First-principles data

Ca2Zn3Se4Te (space group R3m)
functional: r2SCAN
directional harmonic mean hole mass ⟨1/mh*⟩⁻¹: 0.800 m_e

monoclinic InSnIBr2 (space group C2/m, No. 12)
functional: r2SCAN
directional harmonic mean hole mass ⟨1/mh*⟩⁻¹: 0.525 m_e
maximum zone-centre vibrational frequency of the computational cell: 170.0 cm⁻¹
ΔH_mix relative to InSnI3 (C2/m) and InSnBr3 (C2/m): 1.986 meV per atom

orthorhombic Sc3In2YN6 (space group Amm2, No. 38)
functional: PBEsol
directional harmonic mean hole mass ⟨1/mh*⟩⁻¹: 0.392 m_e
shear modulus (VRH average): 120.3 GPa
E_Hill: 297.5 GPa
VRH Poisson's ratio: 0.237
longitudinal wave velocity of the polycrystalline aggregate: 7.566 km/s

MgCd2ZnS3O (space group Pm)
functional: PBEsol
directional harmonic mean hole mass ⟨1/mh*⟩⁻¹: 0.387 m_e
shear modulus (VRH average): 20.83 GPa
E_Hill: 56.91 GPa
maximum zone-centre vibrational frequency of the computational cell: 520.8 cm⁻¹
ΔH_mix relative to MgCd2ZnO4 (Pm) and MgCd2ZnS4 (Pm): 39.91 meV per atom
VRH Poisson's ratio: 0.366